First-principles data

Task: estimate the SevenNet-l3i5 (machine-learned potential) result for Mn₃SO₈ in P2 (remark: not the ground state).
Answer: lowest optical phonon at the zone centre (negative if imaginary) 62.17 cm⁻¹

Q: What does r2SCAN meta-GGA give for Rh5Al3 in Cmmm (+1% biaxial strain in the (010) plane)?
A: The lattice constant a is 6.437 Å, the lattice constant b is 8.215 Å, the lattice constant c is 4.135 Å, the density is 9.045 g/cm³, the mean distance to the nearest neighbour is 2.572 Å and the shortest distance from Rh to its first shell of neighbours is 2.523 Å.

Task: estimate the optB88-vdW result for Ga₂STe₂ in Imm2 (-0.75% biaxial strain in the (100) plane).
Answer: electron effective mass 0.16 electron masses

Task: estimate the r2SCAN meta-GGA result for La2Rh4FeBi3 in P-4m2 (remark: not the ground state).
Answer: magnetic moment 0.28 μB per atom

Task: estimate the DFT-LDA result for Co₂IrNi₃Ga₂ in P-4m2.
Answer: orbital moment of the most magnetic element 0.091 μB, Poisson's ratio (Hill average) 0.334, longitudinal speed of sound in a polycrystal 5.573 km/s, transverse speed of sound in a polycrystal 2.780 km/s and elastic Debye temperature 414.6 K

Task: estimate the HSE06+D3 result for C₁₀H₆F₂N₄ in P-1.
Answer: computed band gap 2.48 eV

Task: estimate the DFT (PBEsol) result for In₃VO₇ in R3m (+1% biaxial strain in the (0001) plane).
Answer: volume 14.9 Å³ per atom

Q: What does HSE06 hybrid DFT give for Cs₃H₂F in Fmmm?
A: The lattice constant a is 4.431 Å, the lattice constant c is 18.78 Å, the density is 3.781 g/cm³ and the mean distance to the nearest neighbour is 3.083 Å.